Computed values

HF-treated ZnO(101̄0) (wurtzite, bare before treatment, 0.7 molecules adsorbed per nm²), periodic surface cell, 1.34 nm² in area | r2SCAN+rVV10 (remark: from a provisional projection) | mean ICOHP of the intact back bonds to Zn before the modification (surface O bonded to 1 H of the added atoms) -2.56 eV | mean ICOHP of the intact back bonds to Zn after the modification (surface O bonded to 1 H of the added atoms) -1.61 eV